{"formula": "Cs₂MgSi", "sg": "Cmcm", "xc": "PBEsol", "remark": "without LO-TO splitting", "highest optical phonon frequency at Γ [cm^-1]": 372}
{"formula": "Au2CuSb4", "sg": "R-3m", "xc": "PET-OMat-S (machine-learned potential)", "remark": "without LO-TO splitting", "highest optical phonon frequency at Γ [cm^-1]": 157}
{"formula": "CsNa₂NbSe₄", "sg": "I-42m", "xc": "PBEsol", "remark": "without LO-TO splitting", "highest optical phonon frequency at Γ [cm^-1]": 311}
{"formula": "K2NbBr2I4", "sg": "I4/mmm", "xc": "PBEsol", "remark": "without LO-TO splitting", "highest optical phonon frequency at Γ [cm^-1]": 252}
{"formula": "Zr4AuCu", "sg": "I422", "xc": "EAM (force field)", "remark": "without LO-TO splitting", "highest optical phonon frequency at Γ [cm^-1]": 219}
{"formula": "WRh₃", "sg": "I4/mmm", "xc": "HSE06", "remark": "without LO-TO splitting", "highest optical phonon frequency at Γ [cm^-1]": 245}
{"formula": "Na₃Ag₃As₂", "sg": "R-3m", "xc": "PBEsol", "remark": "without LO-TO splitting", "highest optical phonon frequency at Γ [cm^-1]": 261}
{"formula": "TiTaNb", "sg": "P3m1", "xc": "r2SCAN", "remark": "without LO-TO splitting", "highest optical phonon frequency at Γ [cm^-1]": 166}
{"formula": "Lu₂InGaC₂O₂", "sg": "P3m1", "xc": "r2SCAN", "remark": "without LO-TO splitting", "highest optical phonon frequency at Γ [cm^-1]": 639}
{"formula": "InAlSb2", "sg": "R3m", "case": "+2% biaxial strain in the (0001) plane", "xc": "PBEsol", "remark": "without LO-TO splitting", "highest optical phonon frequency at Γ [cm^-1]": 302}
{"formula": "InAlPSb", "sg": "P-4m2", "xc": "PBEsol", "remark": "without LO-TO splitting", "highest optical phonon frequency at Γ [cm^-1]": 372}
{"formula": "LaPt₄In", "sg": "Cmmm", "xc": "PET-OMat-S (machine-learned potential)", "remark": "without LO-TO splitting", "highest optical phonon frequency at Γ [cm^-1]": 221}
{"formula": "YCrRh₆", "sg": "P4/mmm", "xc": "LDA", "remark": "without LO-TO splitting", "highest optical phonon frequency at Γ [cm^-1]": 257}
{"formula": "MnCo₃Ni₂", "sg": "Amm2", "xc": "PET-OMat-S (machine-learned potential)", "remark": "without LO-TO splitting", "highest optical phonon frequency at Γ [cm^-1]": 284}
{"formula": "BiInCl₆", "sg": "R-3", "xc": "PBEsol", "remark": "without LO-TO splitting", "highest optical phonon frequency at Γ [cm^-1]": 293}
{"formula": "PtCoNi", "sg": "P3m1", "xc": "r2SCAN", "remark": "without LO-TO splitting", "highest optical phonon frequency at Γ [cm^-1]": 297}
{"formula": "ZnHg₄Se₂Te₃", "sg": "I-4m2", "xc": "SevenNet-l3i5 (machine-learned potential)", "remark": "without LO-TO splitting", "highest optical phonon frequency at Γ [cm^-1]": 165}
{"formula": "La₂Se₂HF", "sg": "P-6m2", "xc": "BLYP", "remark": "without LO-TO splitting", "highest optical phonon frequency at Γ [cm^-1]": 827}
{"formula": "Ba₂UCuS₆", "sg": "Fm-3m", "xc": "SevenNet-l3i5 (machine-learned potential)", "remark": "without LO-TO splitting", "highest optical phonon frequency at Γ [cm^-1]": 387}
{"formula": "SiZr₃O₈", "sg": "P-4m2", "xc": "PBEsol", "remark": "without LO-TO splitting", "highest optical phonon frequency at Γ [cm^-1]": 713}
{"formula": "K₂MgGeS₄", "sg": "I-42m", "xc": "PET-MAD-S 1.6 (machine-learned potential)", "remark": "without LO-TO splitting", "highest optical phonon frequency at Γ [cm^-1]": 393}
{"formula": "Cr₂Mo₅", "sg": "C2/m", "xc": "PBEsol", "remark": "without LO-TO splitting", "highest optical phonon frequency at Γ [cm^-1]": 279}
{"formula": "MgPtNiIn", "sg": "F-43m", "xc": "PBEsol", "remark": "without LO-TO splitting", "highest optical phonon frequency at Γ [cm^-1]": 274}
{"formula": "LiTaIrAl", "sg": "F-43m", "xc": "PET-OMat-S+D3(BJ) (machine-learned potential)", "remark": "without LO-TO splitting", "highest optical phonon frequency at Γ [cm^-1]": 462}